Simulation summary

Sb2SSeTe (C2/m) by r²SCAN+D3(BJ) -> E$_f$ -0.25 eV atom⁻¹
beta-Sr2SiO4 (P21/c) by TM (remark: doubtful: it includes the strain energy of another functional's geometry) -> E$_f$ -3.16 eV atom⁻¹; vs experiment: formation enthalpy = -2329 kJ/mol (monoclinic)